| Compound | Space group | Method | Result |
|---|---|---|---|
| HgGa₂TeS₃ | P1 | r2SCAN+rVV10 | zz component of the Te electric-field-gradient tensor in its principal axis system -22.3 ×10²¹ V/m²; electric field gradient asymmetry η at the tellurium nucleus 0.39 |
| TiPd3Au | P-1 | r2SCAN | average Bader charge of Ti 1.58 e; average Bader charge of Pd -0.34 e; average Bader charge of Au -0.56 e |